Q: What does r2SCAN shifted to the HSE06 gap give for Na2MnTi2Se6 (space group C2/m, monoclinic)?
A: The calculated energy difference ΔE (absorption onset minus band gap) is 0.08 eV, the threshold energy for direct absorption of 10 per micrometer is 1.05 eV, the direct-transition absorption coefficient α(589 nm) is 21 per μm and the photovoltaic efficiency limit of a 0.5 μm film from direct optical transitions is 28.3 %.